Calculated properties

NiCo<sub>2</sub>Ge<sub>6</sub> (P-3m1) | PBEsol | near-Fermi-level density of states (DOS, window half-width ≈ 0.2 eV): 0.289 states/eV per atom
AgCuAl2 (Cm) | LAK | near-Fermi-level density of states (DOS, window half-width ≈ 0.2 eV): 0.307 states/eV per atom | mean magnitude of the group velocity on the Fermi surface: 9.731 10⁵ m/s